First-principles data

According to r2SCAN+D3(BJ), a neutral As antisite on the Ga site (AsGa) (site 1 of 4) in trigonal Ga9NAs8 in P31m (supercell size: 36 atoms) has a theoretical widest gap near the Fermi level of 0.371 eV and a theoretical gap between filled and empty levels of 0.371 eV.
At the r²SCAN level, monoclinic La6GeSe5 (010) in C2/m (thickness t = 19.3 Å) shows a density of states within about 0.2 eV of the Fermi level of 0.499 states/eV per atom.
According to DSH, B3 BeS has a theoretical widest gap near the Fermi level of 4.726 eV and a theoretical gap between filled and empty levels of 4.726 eV. Measurements on it find a band gap of 5.5 eV.
At the HSEsol level, orthorhombic Hf2CrN3 (001) in Immm (thickness t = 18.4 Å) (remark: doubtful: it includes the strain energy of another functional's geometry) shows a surface energy of 3.11 J/m².
At the GGA-PBEsol level, monoclinic WAs4 in C2/c shows a theoretical band gap of 0.00 eV.
At the HSE level, N replacing S (NS) (6-fold site) in orthorhombic SrCuInS3 in Cmcm (substitution level 1/18) (remark: doubtful: a hybrid seldom loses a moment, so this one has probably kept a false state from its start) shows a theoretical widest gap near the Fermi level of 1.298 eV, a theoretical gap between filled and empty levels of 0.000 eV, a net spin moment of the cell of 0.000 μB and a largest spin moment on one atom of 0.087 μB.
According to GGA-PBEsol, monoclinic CsSnSb (110) in C2/m (thickness t = 8.4 Å) has an electron affinity of 3.25 eV.
At the r2SCAN+rVV10 level, the neutral Co interstitial (Co_i) in 4H-SiC (supercell size: 72 atoms) shows a net spin moment of the cell of 1 μB and a largest spin moment on one atom of 0.685 μB.
According to GGA-PBEsol, rhombohedral SrAu4CuGa2 in R-3m has a bulk modulus of 84 GPa.
At the GGA-PBEsol level, a neutral vacancy on the P sublattice (VP) (site 1 of 2) in trigonal ordered InP0.5Sb0.5 in P-3m1 (supercell size: 36 atoms) shows a density of states within about 0.4 eV of the Fermi level of 0.426 states/eV per atom.
According to HSE03, hexagonal Mg6RhBi2 in P-62m (remark: doubtful) has a density of states within about 0.2 eV of the Fermi level of 0.230 states/eV per atom.
At the GGA-PBEsol level, Cd replacing Sn (CdSn) in trigonal Nb6FeSn2 in P31m (substitution level 1/6) shows a substitution energy of 1.46 eV.
According to HSE, Sn replacing Cu (SnCu) in chalcopyrite CuGaTe2 (substitution level 1/8) has a theoretical widest gap near the Fermi level of 0.622 eV and a theoretical gap between filled and empty levels of 0.000 eV. Experimentally, undoped CuGaTe2 (chalcopyrite, I-42d) has a band gap of 1.23 eV.
According to PBE0@PBE, monoclinic Ca2ZrSnS6 (010) in P21/c (thickness t = 14.0 Å) has an ionization potential of 7.05 eV.
According to MACE-MPA-0 (machine-learned potential), tetragonal Rb2ZrCl4Br2 in I4/m has a volume of 35.0 Å³ per atom.
At the HSE level, In replacing Sn (InSn) in triclinic Cu2ZnSnSSe3 in P1 (substitution level 1/4) (remark: doubtful: it includes the strain energy of another functional's geometry) shows a substitution energy of 0.06 eV.